Computed values

Calculations on the (1 1 0) surface of RhCu4Zn5 intermetallic (P4/mmm, No. 123) (t_film = 6.3 Å) with r2SCAN+SOC (remark: doubtful: it includes the strain energy of another functional's geometry) yield a surface energy γ of 1.40 J/m².